[optB88-vdW on rev-vdW-DF2 geometries] bare β-Ga2O3(010), ordered monolayer of the alcohol C8H18O (R-OH → RO* + H*, R = octyl, H* on a surface anion), 2.91 molecules per nm², 2 per cell (remark: not checked against measurements; the uncoated surface has a lower, rebuilt form; includes a rearrangement of the surface): SAM formation energy per molecule vs the unfunctionalized surface and gas-phase precursor (negative if exothermic) = -2.81 eV
[r²SCAN+rVV10 on rev-vdW-DF2 geometries] clean RuAl(110) surface, ordered monolayer of the phosphonic acid C6H2F5O3P (R-PO(OH)2 → RPO3H* + ½ H2, R = pentafluorophenyl), 1-molecule cell, 2.66 molecules/nm² (remark: not checked against measurements; r2SCAN+rVV10's magnetism here may be an artefact): SAM formation energy per molecule vs the unfunctionalized surface and gas-phase precursor (negative if exothermic) = -2.26 eV, work function of the bare surface = 4.81 eV